Crystal, Case, Functional, Closest C-W approach [Å], Bader charge of the C solute [e], Voronoi volume of the C solute [Å3]
"C interstitial at the Σ27 boundary joining (1 -4 1) and (-11 -4 5) planes of two bcc W grains, asymmetric, misorientation 35.4°", "position 70 in the MLIP stability order of 77 sites (most stable = 1), coverage of 0.78 solute atoms per nm²", r2SCAN, 1.94, -1.74, 9.4